First-principles data

silicon carbide (SiC) (#186), (0001) double Shockley stacking fault (6,2), 4H polytype, Zhdanov numbers counted towards the Si face, under 3% tensile strain along the plane's normal, counting the work against that constant stress, repeated every 52 Å by r²SCAN (remark: not checked against measurements) → computed bandgap narrowing 0.543 eV, VBM shift relative to the perfect crystal 0.025 eV, ΔE_c relative to the perfect crystal (positive = higher in energy) -0.518 eV
elementary reaction *Al(Me-amd)(C2H5)2 → *Al(Me-amd)(C2H5) + *C2H5 on CoAl(110) (Al/Co termination), Me-amd: N,N'-dimethylacetamidinate by r²SCAN+rVV10//rev-vdW-DF2 (remark: this method puts whole depositions too far uphill; the slab's lower magnetic state isn't used) → reaction energy relative to isolated adsorbed species, without coadsorbate interactions -0.60 eV
single interstitial Ir atom in a-Al2O3, charge +3, Fermi level at mid-gap, mean over cells' lowest sites by r²SCAN+rVV10 on r²SCAN geometries (remark: not checked against measurements; a learned potential made the glass; the glass settled further in some cells) → insertion energy relative to bulk Ir 5.96 eV, solution energy with a gas-phase Ir atom as reference -1.61 eV
F-passivated 2×1 Si(100) surface with each dimer atom capped by a single F, recoil ejection of SiF from the surface, kick along the outward normal to the group SiF as a whole, which has 3 Si-Si bonds to the surface and whose Si lies 1.51 Å below the highest atom, 1.18 nm² cell at 0 K by r²SCAN → mean length of its Si-Si bonds to the surface (before the kick) 2.37 Å, Si-F bond length within the group (before the kick) 1.61 Å, Q_Bader(group) before recoil -0.03 e
1:1 reaction of aqueous [TiO(OH)4]²⁻ with dissolved H4SiO4 yielding [Ti(H3SiO4)(OH)5]²⁻, ligand, in any protonation state: silicate by r²SCAN-D4/SMD//B3LYP-D4 with 12 explicit outer waters (remark: not checked against measurements, and ωB97M-V/SMD's mean absolute error on binding constants is 1.8 log units) → decadic logarithm of K_eq at 25 °C 3.7
m-hafnia, substitutional hydrogen on the oxygen site (HO), threefold O site, charge -1, H relaxed off the site, no free-carrier scattering, averaged over directions by HSE06 (partly with r²SCAN force constants) + T-matrix and Boltzmann transport (remark: the same calculation in r2SCAN missed its lab check on dopants that give free carriers; the defect's scattering is probably a little low; the change in the bonds probably reaches beyond the atoms calculated; the host's anharmonic force constants fit less well than usual; rough, as an atom is too loosely held to be harmonic) → concentration of defects at which the phonon thermal conductivity at 300 K falls by 10% 2.6e+19 cm⁻³, concentration of defects at which the phonon thermal conductivity at 300 K falls by 50% 4.8e+20 cm⁻³
wurtzite AlN co-doped with Ti on 2.08% of cation sites and C on 2.08% of anion sites, stress-free, one quasi-random Al47TiCN47 cell, single domain by LDA (remark: not checked against measurements) → C11 391 GPa, C12 145 GPa, C13 114 GPa, C33 359 GPa, C44 114 GPa
bare W(110), reaction Mo(CO)6 → Mo(CO)5* + CO* at a full inhibitor layer of 2,2,6,6-tetramethyl-3,5-heptanedione (enol) (bound by Hthd → C11H19O2* + ½ H2; 1.3 per nm²), less one molecule per cell,, 1.48 nm² cell, gas at 10 Pa by transition-state theory on rev-vdW-DF2//r²SCAN+rVV10 (remark: not checked against measurements; an upper limit; with estimated vibrations) → log10 of the reactive sticking coefficient at 250 °C 0.0
atomic H adsorbed on Ru(0001) precovered with 1.9 PhEt per nm², 1.59 nm² cell, PhEt: ethylbenzene by rev-vdW-DF2 (remark: this method missed its lab check on clean surfaces; the clean surface's cell may differ in width) → E_ads − E_ads(clean surface), positive if weaker 0.08 eV
InGaZnO4 in a low-density amorphous state at 4.75 g/cm³, O atom (bonded to 2 In and 1 Ga; 2.79 Å from the defect) at interstitial H (charge +1; as a hydroxyl; nearest metals Ga at 2.4 Å, Ga at 2.6 Å, Zn at 2.7 Å, Zn at 2.9 Å and In at 3.2 Å) by r²SCAN (remark: such values missed their lab check; a learned potential made the glass) → C_Q(¹⁷O) 5.10 MHz, asymmetry parameter η of the electric field gradient tensor 0.40
a shorted capacitor of tetragonal (P4mm) PbTiO3 (001) between Rh-ended RhAl(001) electrodes, 17 cation planes thick, ending in TiO2, CsCl-type RhAl strained to fit the film, abrupt single-domain model, planes counted from the interface that the polarization points away from by r²SCAN+rVV10 (remark: not checked against measurements; the electrode is strained by up to 7.8%) → Bader charge averaged over the cations in cation plane 13 2.30 e, Bader charge averaged over the cations in cation plane 14 1.43 e, Bader charge averaged over the cations in cation plane 15 2.29 e, Bader charge averaged over the cations in cation plane 16 1.43 e, Bader charge averaged over the cations in cation plane 17 2.04 e
non-crystalline SiO2 carrying 4.1 OH per nm² of surface, Mo atom (in a molecule with no bond to the surface; bonded to 6 C) of intact adsorbed Mo(CO)6, coverage 0.69 per nm² by HSE06 ΔSCF on r²SCAN+rVV10 geometries (remark: its lab check passed, but had no case like this; one small patch, and a learned potential made the glass; the surface is metastable, as it has a lower form; its calibration, in a metal, may not carry over; less sure for a transition metal in a compound) → Mo 3d5/2 binding energy (referenced to the vacuum level of the adsorbate-free surface, calibrated to one measured line) 234.34 eV
one S atom on free-standing graphene with a divacancy by HSE06-D3(BJ) on r²SCAN+rVV10 geometries (remark: barely checked against measurements) → energy required to remove the atom from its most stable site to the free-atom state 6.33 eV
gas-phase abstraction pathway from AlH(CH3)2 + Cl to Al(CH3)2 + HCl by ωB97X-D3(BJ) → reacting Al-H bond length in reactant 1 1.59 angstrom, MBO(Al–H) for the reacting bond in the first reactant 0.94, Hirshfeld charge of Al in the first reactant 0.55 e
wurtzite AlN with Ca on 4.17% of the cation sites and Ta on 2.08% of the cation sites, stress-free, one quasi-random Al45Ca2TaN48 cell by HSE (remark: the same calculation in r2SCAN+rVV10 missed its lab check) → thickness coupling coefficient kt² 8.3 %
monoclinic P21/c HfO2 with 3.12% anion-site N doping and 1.56% of O sites vacant for charge compensation, clamped to the polar phase's (111) plane at -2% biaxial strain, in its own lowest orientation, Hf32O61N2 cell by HSE06 on r²SCAN+rVV10 geometries (remark: not checked against measurements; the monoclinic phase is strongly distorted) → computed band gap E_g (counting any defect levels) 4.8 eV
amorphous InGaZnO_x (In/Ga/Zn molar ratio 2/2/1), O atom (of a hydroxyl; neighbours In at 2.09 Å (which has 5 O), In at 2.28 Å (6 O); H at 0.977 Å; 0.98 Å from the defect) at interstitial H (charge +1; as a hydroxyl; nearest metals In at 2.4 Å, In at 2.6 Å, Ga at 2.7 Å, In at 3.1 Å and In at 3.3 Å) by r²SCAN ΔSCF (remark: a learned potential made the glass; includes a lasting rearrangement of the glass; without the cell's charged background, about 0.2 eV higher per unit of positive charge) → O 1s BE shift vs. mean O BE of the defect-free film 0.99 eV
alpha-aluminum oxide (#167), fluorine-germanium pair (FO–GeAl), charge 0 by r²SCAN → q_Bader(O) for one atom 3.4 Å from the defect center -1.68 e, q_Bader(O) for one atom 4.2 Å from the defect center -1.68 e
the aqueous conversion of [Zn(C2H4NO2)(OH)(H2O)3] (octahedral, singlet, ligand bound by 1 amine N and 1 carboxyl O) to [Zn(C2H4NO2)(OH)(H2O)] (tetrahedral, singlet, ligand bound by 1 amine N and 1 carboxyl O), balanced by liquid water; ligand, in any protonation state: glycinate by PBE0-D3(BJ)/SMD//B3LYP-D4 with no outer waters (remark: not checked against measurements) → standard ΔG at 25 °C -22.7 kJ/mol
gas-phase reaction B(iBu)3 → B(iBu)2 + iBu by PBE0-D3(BJ) → B-C internuclear distance to the outgoing ligand in the undissociated reactant 1.576 angstrom, total Wiberg-Mayer bond order to the leaving ligand 1.01, relaxed stretching force constant of the bond being broken 345 N/m, q_Bader(LG), reactant (LG = leaving group) -0.66 e, bond snapping energy (electronic, unrelaxed fragments) 472 kJ/mol
diamond-cubic germanium, interstitial manganese atom (Mn_i), net spin 5 μB at charge +2 and 4 μB at charge +1 by r²SCAN (remark: the carrier changes its orbital on the way; from an extrapolated curve; such barriers missed their lab check, and real ones can be far lower) → classical electron-capture energy barrier from the crossing of the configuration-coordinate curves, initial charge +2 0.18 eV, Marcus barrier for electron capture in charge state +2 0.18 eV, Marcus barrier for hole capture in charge state +1 0.05 eV
fluorinated wurtzite ZnO(10-10) with 11.9 F/nm², reaction Zn* + 2 F* + H2(g) → Zn vacancy + ZnHF(g) + HF(g) at a top Zn atom (originally bonded to 4 F and 1 O), 1.34 nm² cell by ωB97M-V//r²SCAN+rVV10 (remark: r2SCAN+rVV10 missed its lab check on which materials etch; the surface is metastable, as it has a lower form) → energy change of the overall reaction per etched atom 2.86 eV
Mo((CH3)3CN)2(CH3)Cl adsorbed on Mo(110) by rev-vdW-DF2 (remark: this method missed its lab check; a ligand is bound by another atom than usual) → formation energy w.r.t. Mo(s) + CH4(g) + NH3(g) + HCl(g) + H2(g) 1.85 eV
C substituting for O at the 180° domain wall on (010) in ferroelectric orthorhombic (Pca2_1) Hf0.5Zr0.5O2, with the tetragonal pattern reversed and the polar layers in register, which is locally Pbca, cations ordered in planes that alternate along c, charge -2, defect at (0.25, 0.75, 0.25) of the non-polar parent's cell, 3-fold O site, one defect per 53 Å² of wall by PBEsol on r²SCAN+rVV10 geometries (remark: not checked against measurements; uncorrected for its images' field, which can attract the wall) → domain-wall binding energy of the defect (positive = bound) 0.005 eV, magnitude of the defect energy difference between the two domains 0.001 eV